Within HSE06 on r2SCAN geometries, an In atom (bonded to 6 O; 2.50 Å from the defect) at interstitial H (charge +1; as a hydroxyl; nearest metals In at 2.5 Å, In at 2.5 Å, In at 2.7 Å, Zn at 3.0 Å and In at 3.3 Å) in amorphous In-Ga-Zn-O (In:Ga:Zn = 2:1:2) (remark: such values missed their lab check, which had only other elements; a learned potential made the glass) is found to have a ¹¹⁵In C_Q of 266 MHz.
An In atom (bonded to 6 O; to 5 O without the defect; 3.86 Å from the defect) at an O vacancy holding one H (charge +1; as H on metal; the missing O was bonded to 1 In and 2 Zn; nearest metals Zn at 1.9 Å, In at 1.9 Å, Zn at 1.9 Å, Ga at 3.5 Å and Ga at 3.7 Å) in amorphous In-Ga-Zn-O (In:Ga:Zn = 1:2:1) was studied in HSE06 on r2SCAN geometries (remark: such values missed their lab check, which had only other elements; a learned potential made the glass; includes a lasting rearrangement of the glass), where its ¹¹⁵In C_Q equals 197 MHz.
An In atom (bonded to 5 O at 2.07 to 2.25 Å) in amorphous In-Ga oxide (In:Ga = 2:1) (defect-free, quenched sample 5) was studied in HSE06 on r2SCAN geometries (remark: such values missed their lab check, which had only other elements; a learned potential made the glass), where its ¹¹⁵In C_Q equals 215 MHz.
Within LAK on r2SCAN geometries, an In atom (bonded to 6 O; 3.88 Å from the defect) at an O vacancy (charge +2; the missing O was bonded to 1 In and 2 Ga; nearest metals Ga at 2.2 Å, Ga at 2.3 Å, In at 2.5 Å, Ga at 2.8 Å and Ga at 3.6 Å) in amorphous In-Ga-O with In:Ga = 1:1 (remark: such values missed their lab check, which had only other elements; a learned potential made the glass) is found to have a ¹¹⁵In C_Q of 181 MHz.
Within LAK on r2SCAN geometries, an In atom (bonded to 5 O; 3.50 Å from the defect) at an O vacancy holding two H (charge +2; as one H on metal and a hydroxyl; the missing O was bonded to 2 In and 1 Ga; nearest metals Ga at 1.9 Å, In at 2.3 Å, In at 2.4 Å, In at 3.4 Å and Ga at 3.5 Å) in amorphous In-Ga-O with In:Ga = 1:2 (remark: such values missed their lab check, which had only other elements; a learned potential made the glass; includes a lasting rearrangement of the glass) is found to have a ¹¹⁵In C_Q of 68 MHz.
An In atom (bonded to 5 O at 2.07 to 2.25 Å) in amorphous In-Ga-Zn oxide (In:Ga:Zn = 2:1:3) (defect-free, quenched sample 5) was studied in r²SCAN (remark: such values missed their lab check, which had only other elements; a learned potential made the glass), where its ¹¹⁵In C_Q equals 230 MHz and its asymmetry η<sub>Q</sub> of the quadrupole coupling tensor equals 0.71.
Within HSE06 on r2SCAN geometries, an In atom (bonded to 5 O; 3.55 Å from the defect) at interstitial H (charge -1; as a hydroxyl; nearest metals Zn at 2.4 Å, In at 2.8 Å, In at 2.9 Å, In at 3.0 Å and In at 3.1 Å) in amorphous In-Zn-O with In:Zn = 2:1 (remark: such values missed their lab check, which had only other elements; a learned potential made the glass; metals trap two of the electrons, and in HSE06 such forms are almost never as stable as charge +1) is found to have a ¹¹⁵In C_Q of 338 MHz.
Within r²SCAN, an In atom (bonded to 5 O and 2 H; to 6 O without the defect; 2.31 Å from the defect) at an O vacancy holding two H (charge 0; as two H on metals; the missing O was bonded to 2 In and 2 Ga; nearest metals Ga at 1.8 Å, In at 2.3 Å, Ga at 2.5 Å, In at 2.6 Å and Ga at 3.5 Å) in amorphous In-Ga oxide (In:Ga = 3:1) (remark: such values missed their lab check, which had only other elements; a learned potential made the glass) is found to have a ¹¹⁵In C_Q of -224 MHz and an asymmetry η<sub>Q</sub> of the quadrupole coupling tensor of 0.82.
An In atom (neighbours O at 2.08, 2.10, 2.17, 2.19 and 2.23 Å; nearest metal Zn at 3.15 Å; 2.33 Å from the defect) at an O vacancy (charge +2; the missing O was bonded to 2 In and 1 Zn; nearest metals Zn at 1.9 Å, In at 2.2 Å, In at 2.3 Å, In at 3.2 Å and In at 3.5 Å) in amorphous In-Ga-Zn-O (In:Ga:Zn = 10:1:1) was studied in LAK on r2SCAN geometries (remark: such values missed their lab check, which had only other elements; a learned potential made the glass), where its ¹¹⁵In C_Q equals 216 MHz and its asymmetry η<sub>Q</sub> of the quadrupole coupling tensor equals 0.32.
An In atom (with a share of the trapped electrons; neighbours O at 2.11, 2.15, 2.24 and 2.38 Å; nearest metal In at 3.15 Å; 2.01 Å from the defect) at an O vacancy (charge 0; the missing O was bonded to 4 In; nearest metals In at 2.0 Å, In at 2.1 Å, In at 2.3 Å, In at 2.8 Å and In at 3.4 Å) in amorphous In2O3 was studied in r²SCAN (remark: such values missed their lab check, which had only other elements; a learned potential made the glass; the structure isn't a minimum in HSE06; it may ionize in a larger cell), where its ¹¹⁵In C_Q equals 345 MHz and its asymmetry η<sub>Q</sub> of the quadrupole coupling tensor equals 0.71.
An In atom (bonded to 4 O; to 5 O without the defect; 2.42 Å from the defect) at an O vacancy (charge +2; the missing O was bonded to 2 In and 2 Zn; nearest metals In at 2.4 Å, In at 2.5 Å, Zn at 2.6 Å, Zn at 2.6 Å and Zn at 3.4 Å) in amorphous In-Zn-O with In:Zn = 1:5 was studied in r²SCAN (remark: such values missed their lab check, which had only other elements; a learned potential made the glass), where its ¹¹⁵In C_Q equals -290 MHz and its asymmetry η<sub>Q</sub> of the quadrupole coupling tensor equals 0.28.
An In atom (bonded to 5 O; 3.58 Å from the defect) at interstitial H (charge -1; as H on metal; nearest metals Zn at 1.6 Å, Ga at 1.7 Å, Ga at 3.5 Å, In at 3.5 Å and In at 3.6 Å) in amorphous In-Ga-Zn oxide (In:Ga:Zn = 1:1:2) was studied in r²SCAN (remark: such values missed their lab check, which had only other elements; a learned potential made the glass; usually not the lowest form at this charge), where its ¹¹⁵In C_Q equals 202 MHz and its asymmetry η<sub>Q</sub> of the quadrupole coupling tensor equals 0.40.